First-principles data

Calculations on Pm-3m Ti3AlN(100) on I-42d CuInTe2(001) with r²SCAN+rVV10 yield a closest atomic contact across the interface of 2.66 Å and an interfacial dipole of -0.956 eV.

Calculations on a film of Fddd TiSi₂(010) on F-43m AlSb(110) with r²SCAN+rVV10 yield a closest atomic contact across the interface of 2.44 Å and an interfacial dipole of 0.114 eV.

Calculations on a film of Fm-3m Al(111) on R-3m KPrTe₂(10-14) with r²SCAN+rVV10 yield a closest atomic contact across the interface of 2.75 Å and an interfacial dipole of 0.338 eV.

Calculations on a film of Im-3m Nb(110) on F-43m BeS(110) with r²SCAN+rVV10 yield a closest atomic contact across the interface of 2.40 Å and an interfacial dipole of 0.458 eV.

With r²SCAN+rVV10, we obtain for Im-3m Nb(110) on Fm-3m Na2O(111) a closest atomic contact across the interface of 3.20 Å and an interfacial dipole of 1.88 eV.

Calculations on P6/mmm BaAg5(0001) on P312 SrGeTeO6(0001) with r²SCAN+rVV10 yield a closest atomic contact across the interface of 2.58 Å.

With r²SCAN+rVV10, we obtain for a film of Fm-3m Pt(111) on R-3m Sb₂Te₃(0001) a closest atomic contact across the interface of 2.53 Å and an interfacial dipole of 1.22 eV.

Calculations on a film of Fm-3m Co(111) on P6₃mc KSnAs(10-10) with r²SCAN+rVV10 yield a closest atomic contact across the interface of 2.31 Å and an interfacial dipole of 2.47 eV.

Calculations on Fm-3m Pt(111) on P3221 SiO2(10-10), fit 3 with r²SCAN+rVV10 yield a closest atomic contact across the interface of 1.99 Å.

With r²SCAN+rVV10, we obtain for Fm-3m HoTe(100) on R-3m CuAlO2(11-20) a closest atomic contact across the interface of 2.24 Å and an interfacial dipole of 0.392 eV.

Calculations on Fm-3m NiSi2(110) on I-42d AgAlTe2(101) with r²SCAN+rVV10 yield a closest atomic contact across the interface of 2.41 Å and an interfacial dipole of 0.303 eV.

With r²SCAN+rVV10, we obtain for a film of Fm-3m NbC(100) on P4₂/mnm GeO₂(100) a closest atomic contact across the interface of 2.06 Å and an interfacial dipole of -2.16 eV.

With r²SCAN+rVV10, we obtain for Fm-3m Al(100) on P21/c As2S3(010) a closest atomic contact across the interface of 2.23 Å and an interfacial dipole of -0.657 eV.

Calculations on a film of P6₃/mmc Co(0001) on R-3m CdCN₂(01-12) with r²SCAN+rVV10 yield a closest atomic contact across the interface of 1.99 Å and an interfacial dipole of 1.40 eV.

With r²SCAN+rVV10, we obtain for a film of Fm-3m Al(111) on I-42d SiO₂(101), coincidence cell 2 a closest atomic contact across the interface of 1.83 Å.

With r²SCAN+rVV10, we obtain for a film of P4₂/mnm MoO₂(001) on P6₃/mmc InSe(0001) a closest atomic contact across the interface of 2.72 Å and an interfacial dipole of -0.262 eV.

Calculations on a film of Pm-3m MgAu(111) on Pmn2₁ AgCu₂PS₄(010) with r²SCAN+rVV10 yield a closest atomic contact across the interface of 2.40 Å and an interfacial dipole of -1.27 eV.

Calculations on Fm-3m NbN(100) on I-4 ZnGa2Te4(001) with r²SCAN+rVV10 yield a closest atomic contact across the interface of 2.66 Å and an interfacial dipole of -1.30 eV.

With r²SCAN+rVV10, we obtain for I4/mcm V5Si3(100) on I-42m Ag2BaGeS4(001) a closest atomic contact across the interface of 2.24 Å and an interfacial dipole of -0.843 eV.

With r²SCAN+rVV10, we obtain for a film of Pnma CoB(110) on Fm-3m SnTe(100) a closest atomic contact across the interface of 2.22 Å and an interfacial dipole of 0.964 eV.

Calculations on a film of I4/mmm TaNi₂(001) on Pnma LaGaO₃(100) with r²SCAN+rVV10 yield a closest atomic contact across the interface of 1.82 Å and an interfacial dipole of 1.16 eV.

With r²SCAN+rVV10, we obtain for a film of P6₃/mmc WB₂(0001) on Cmc2₁ Ge₂ON₂(010) a closest atomic contact across the interface of 2.06 Å and an interfacial dipole of -0.241 eV.

Calculations on a film of Pm-3m PdCu₃(100) on Pmc2₁ ScAlN₂(010) [wurtzite (10-10)] with r²SCAN+rVV10 yield a closest atomic contact across the interface of 1.99 Å and an interfacial dipole of 2.10 eV.

Calculations on a film of Pnnm InS(010) on P4mm BaTiO₃(210) with r²SCAN+rVV10 yield a closest atomic contact across the interface of 2.06 Å.

Calculations on a film of P-42₁m BaS₃(101) on Fd-3m Si(111) with r²SCAN+rVV10 yield a closest atomic contact across the interface of 2.07 Å.

Calculations on P63/mmc Ti3Al(0001) on F-43m AlAs(110) with r²SCAN+rVV10 yield a closest atomic contact across the interface of 2.43 Å and an interfacial dipole of -0.0626 eV.

Calculations on a film of P6/mmm NdGa₂(10-12) on P-3m1 BaMg₂P₂(10-11) with r²SCAN+rVV10 yield a closest atomic contact across the interface of 2.74 Å and an interfacial dipole of 0.233 eV.

Calculations on a film of P-6m2 WC(10-10) on Pnma SrHfO₃(010) with r²SCAN+rVV10 yield a closest atomic contact across the interface of 2.26 Å and an interfacial dipole of 1.34 eV.

Calculations on a film of Fd-3m LaNi₂(100) on I-42m Cu₂WS₄(001) with r²SCAN+rVV10 yield a closest atomic contact across the interface of 2.11 Å and an interfacial dipole of -1.66 eV.

Calculations on a film of P4/nmm InBi(102) on Cmc2₁ Si₂N₂O(100) with r²SCAN+rVV10 yield a closest atomic contact across the interface of 2.08 Å.

Calculations on Fm-3m Pd(100) on P4/nmm SrTiN2(001) with r²SCAN+rVV10 yield a closest atomic contact across the interface of 2.12 Å and an interfacial dipole of 3.34 eV.

Calculations on a film of I4/mmm In(101) on Cmcm Pd₃Te₂(010) with r²SCAN+rVV10 yield a closest atomic contact across the interface of 2.65 Å and a work function difference (In minus Pd₃Te₂) of -0.717 eV.